Simulation summary

1. free-standing (001) slab of polar orthorhombic (Pca21) HfO2 with 6 cation layers, bulk polarization along c, both surfaces with 2 HCl adsorbed apiece per 26 Å² cell, surface polarity assigned as cleaved: r²SCAN+rVV10 (remark: not checked against measurements; the film left that phase as it relaxed, and what it became depends on the search) mean bond length of Cl bound to 1 cation (at the polarization's positive face) 2.40 Å, mean Bader charge of Cl bound to 1 cation (at the polarization's positive face) -0.64 e, mean bond length of O bound to 4 cations (at the polarization's positive face) 2.16 Å, mean Bader charge of O bound to 4 cations (at the polarization's positive face) -1.33 e, mean bond length of OH bound to 2 cations (at the polarization's positive face) 2.14 Å, mean Bader charge of OH bound to 2 cations (at the polarization's positive face) -0.67 e
2. free-standing (111) slab of polar orthorhombic (Pca21) ZrO2 with 5 cation layers, bulk P along [001], HCl surface density of 3 per 46 Å² on each of the two faces: r²SCAN+rVV10 (remark: not checked against measurements; it may have no barrier to the lower form; only metastable) mean bond length of Cl bound to 1 cation (at the polarization's negative face) 2.51 Å, mean Bader charge of Cl bound to 1 cation (at the polarization's negative face) -0.66 e, mean bond length of Cl bound to 2 cations (at the polarization's negative face) 2.63 Å, mean Bader charge of Cl bound to 2 cations (at the polarization's negative face) -0.67 e, mean bond length of O bound to 3 cations (at the polarization's negative face) 2.11 Å, mean Bader charge of O bound to 3 cations (at the polarization's negative face) -1.30 e
3. a free-standing (111) film of 5 cation layers cut from polar orthorhombic (Pca21) Hf0.5Zr0.5O2, polar axis c, Hf and Zr in alternate planes, with 1 HCl taken up on each face per 45 Å² cell: r²SCAN+rVV10 (remark: not checked against measurements) mean bond length of Cl bound to 1 cation (at the polarization's positive face) 2.47 Å, mean Bader charge of Cl bound to 1 cation (at the polarization's positive face) -0.69 e, mean bond length of O bound to 2 cations (at the polarization's positive face) 2.07 Å, mean Bader charge of O bound to 2 cations (at the polarization's positive face) -1.31 e, mean bond length of O bound to 3 cations (at the polarization's positive face) 2.12 Å, mean Bader charge of O bound to 3 cations (at the polarization's positive face) -1.32 e